perovskite gadolinium indate(100) surface (8.8-Å-thick slab) was studied in DFT-PBEsol, where its average nearest-neighbour interatomic distance equals 2.133 Å, its slab thickness d between the centres of the outermost atoms equals 7.470 Å and its shortest interatomic distance equals 2.079 Å.